elementary step CH3N(C)CH2CCH* + * → CH3N(C)CH2C* + CH* on Ni(111)
functional: r2SCAN+rVV10//rev-vdW-DF2
remark: not checked against measurements
reaction energy with each species adsorbed separately: 0.62 eV

step Al(CH3CH(CH2)CH3)I2* → AlI2* + CH3CH(CH2)CH3* on the Al/Sc-terminated Al3Sc(111) surface
functional: r2SCAN+rVV10//rev-vdW-DF2
remark: this method puts whole depositions too far uphill
reaction energy with each species adsorbed separately: 0.50 eV

a-SiO2 with a surface Si-CH3 concentration of 4.1 × 10¹⁴ cm⁻², etch step (*O)3Si(CH3) + HCl(g) → (*O)2SiCl(CH3) + *OH (HCl breaking the Si-O back bond), at the Si atom initially coordinated to three O at 1.62, 1.64 and 1.67 Å and one C at 1.85 Å, breaking the 1.62 Å bond, 1.45 nm² supercell
functional: RPBE//r2SCAN+rVV10
remark: not checked against measurements; may include the release of crowding strain; one patch of a glass that a learned potential made; one site of one small amorphous model
relative energy of the product (separated reactants = 0): 0.73 eV

otherwise unpassivated Ge(001)-(2×1), reaction Br* + H* → HBr(g) (recombinative desorption) at neighbouring atoms of two dimers in one row (Ge-Br and Ge-H), periodic surface cell, 2.56 nm²
functional: RPBE//r2SCAN+rVV10
remark: not checked against measurements
net reaction energy to the desorbed, separated products: 1.29 eV

hydroxylated wz-ZnO(0001) with 5.6 bridging OH per nm², reaction O-ZnEt* + OH → O-Zn(OH)* + Et (ligand's substitution by a radical; following O-H* + ZnEt2 → O-ZnEt* + C2H6; the grafted Zn is bonded to one O and one OH of the surface), periodic surface cell, 1.08 nm²
functional: rev-vdW-DF2//r2SCAN+rVV10
remark: not checked against measurements; the polar slab has an unscreened field
energy change on going from the separated reactants to the separated products: -1.62 eV

fragmentation of surface-bound SiCl2CH3 into CH3 and SiCl2 adsorbates on ZrSi2(021) (Si as the terminating layer, unit cell edges c < a < b)
functional: optB88-vdW//rev-vdW-DF2
remark: not checked against measurements
reaction energy with each species adsorbed separately: -0.14 eV

amorphous TiO2 with 4.1 OH per nm², reaction O-H* + MoCl5 → O-MoCl4* + HCl at a full inhibitor layer of aniline (bound by aniline + OH* → C6H6N* + H2O; 2.7 per nm²), less one molecule per cell,, 1.46 nm² cell
functional: HSE06-D3(BJ)//r2SCAN+rVV10
remark: not checked against measurements; one patch of a glass that a learned potential made
ΔEr for non-interacting reactants going to non-interacting products: -0.98 eV

clean (0001) facet of Ru, reaction Ta(NMe2)5 → Ta(NMe2)4* + NMe2* (Ta(NMe2)5 = pentakis(dimethylamido)tantalum) at a full inhibitor layer of (dimethylamino)trimethylsilane (bound by SiMe3(NMe2) → SiC5H14N* + ½ H2; 1.9 per nm²), simulation cell cross-section 1.57 nm²
functional: rev-vdW-DF2//r2SCAN+rVV10
remark: not checked against measurements; a product has no bond to the surface, and might desorb; the inhibitors move aside, over an unknown barrier
final-state energy with products adsorbed, relative to reactants at infinite separation: 0.54 eV

reaction Mo(CH2CHCH2)* + O* → Mo(CH2CHCH)* + OH* on the Mo(110) surface
functional: optB88-vdW//rev-vdW-DF2
remark: this method puts whole depositions too far uphill
reaction energy with each species adsorbed separately: 0.88 eV

formation of Mo(HCl)(NH)Cl3* from Mo(NH2)Cl4* on the Mo/N-terminated (001) surface of β-Mo2N
functional: RPBE//rev-vdW-DF2
remark: this method puts whole depositions too far uphill
reaction energy with each species adsorbed separately: 1.33 eV

reaction Co(tmeda)* → Co* + tmeda* on Si-terminated CoSi2(111), tmeda: tetramethylethylenediamine
functional: r2SCAN+rVV10//rev-vdW-DF2
remark: this method puts whole depositions too far uphill
reaction energy with each species adsorbed separately: -0.07 eV

the reaction H2O* + O* → 2 OH* on Si-terminated tetragonal MoSi2(112)
functional: r2SCAN+rVV10//rev-vdW-DF2
remark: not checked against measurements
reaction energy with each species adsorbed separately: -1.49 eV

*CH3O → *CH3 + *O over Cu(111)
functional: rev-vdW-DF2
remark: not checked against measurements
reaction energy with each species adsorbed separately: 0.60 eV

Rh(111) with 1.0 Cl/nm² on the terrace, etch step *RhCl2 + *Cl → RhCl3(g) (the Rh is an adatom, and takes Cl from the terrace), 0.99 nm^2 surface supercell
functional: rev-vdW-DF2//r2SCAN+rVV10
remark: not checked against measurements; its electronic state is in doubt; r2SCAN+rVV10's magnetism here may be an artefact; the open-shell product is less sure
energy change of reaction through to fully separated products: 5.16 eV
ΔE_des of the gaseous product: 4.84 eV
desorption energy of the gaseous product from its lowest adsorbed form found: 4.90 eV

the reaction CCHCH2O* → CCHCHO* + H* on Co(0001)
functional: rev-vdW-DF2
remark: not checked against measurements
reaction energy with each species adsorbed separately: -0.23 eV

Ti(CH2)Cl3* dissociation to TiCl3* + CH2* on Al3Ti(110)-Al
functional: r2SCAN+rVV10//rev-vdW-DF2
remark: this method puts whole depositions too far uphill; may include the slab's own magnetism
reaction energy with each species adsorbed separately: 0.00 eV